Computed values

formula  system  method  remark  log10 of the rate constant from the adsorbed state in s⁻¹ at 250 °C
clean TiN(100)  reaction RuCp2 → C10H9Ru* + H* (by C-H scission, on the surface's metal atoms; RuCp2 = bis(cyclopentadienyl)ruthenium) at a full inhibitor layer of butanal (bound by butanal → C4H7O* + ½ H2; 5.6 per nm²), supercell area 1.78 nm², p_gas = 10 Pa  transition-state theory on optB88-vdW//r2SCAN+rVV10  not checked against measurements; from a constrained structure, not a true saddle; with estimated vibrations  -41.1
NH2/NH-terminated amorphous Si3N4 (4.3 NH2/nm², 4.3 NH/nm²)  reaction N-H* + ZrCp(NMe2)3 → N-Zr(NMe2)3* + CpH (ZrCp(NMe2)3 = (cyclopentadienyl)tris(dimethylamido)zirconium), supercell area 1.16 nm², p_gas = 10 Pa  transition-state theory on rev-vdW-DF2//r2SCAN+rVV10  this method missed its lab check on sticking probabilities; its edge-sharing tetrahedra may be unusually reactive; one patch of a glass that a learned potential made; the slab has a lower form; with estimated vibrations  -2.2
clean Ru(0001) surface  reaction [C6H6N]* + Ru(cymene)(chd) → [C6H6N]Ru(cymene)* + chd (Ru(cymene)(chd) = (1,3-cyclohexadiene)(p-cymene)ruthenium) at a full inhibitor layer of aniline (bound by aniline → C6H6N* + ½ H2; 1.9 per nm²), less one molecule per cell,, supercell area 1.57 nm², p_gas = 10 Pa  transition-state theory on rev-vdW-DF2//r2SCAN+rVV10  not checked against measurements; crowded by its periodic images; from a constrained structure, not a true saddle; with estimated vibrations  -3.6
dehydrated amorphous SiO2 with 1.4 free OH groups per nm² and strained, exposed Si atoms  reaction [C6H6N]* + Ru(tmm)(CO)3 → [C6H6N]Ru(tmm)(CO)2* + CO (Ru(tmm)(CO)3 = tricarbonyl(trimethylenemethane)ruthenium) at a full inhibitor layer of aniline (bound by aniline → C6H6N* + H*; 1.4 per nm²), less one molecule per cell,, supercell area 1.45 nm², p_gas = 10 Pa  transition-state theory on optB88-vdW//r2SCAN+rVV10  not checked against measurements; an unconfirmed saddle; one patch of a glass that a learned potential made; the slab has a lower form; with estimated vibrations  -6.8